crystal & method & remark & log10 of the forward rate constant in s⁻¹ (200 °C) & log10 of the forward rate constant in s⁻¹ (300 °C) & log10 of the forward rate constant in s⁻¹ (400 °C) & log10 of the backward rate constant in s⁻¹ (300 °C, per site at unit coverages) \\
\hline
loss of one O atom from adsorbed CO$_2$ to the surface, forming CO* and O*, on Si-terminated TaSi$_2$(10$\bar{1}$2) & harmonic transition-state theory on optB88-vdW//rev-vdW-DF2 & the same calculation in rev-vdW-DF2 missed its lab check on barriers; the surface itself rearranges & 9.9 & 10.7 & 11.3 & -4.5 \\